Rh3AuZn4 (Pmmm)
functional: r²SCAN
rigidity modulus: 73 GPa
modulus of elasticity in tension: 193 GPa

CaRh5As3 (Cmcm)
functional: r²SCAN
rigidity modulus: 46 GPa
modulus of elasticity in tension: 126 GPa

lithium zinc indium selenide LiZn2InSe4 (I-42m, No. 121)
functional: r2SCAN+rVV10
rigidity modulus: 21 GPa
modulus of elasticity in tension: 56 GPa

hexagonal InGaO3 (P63/mmc)
functional: r2SCAN+rVV10
rigidity modulus: 83 GPa
modulus of elasticity in tension: 219 GPa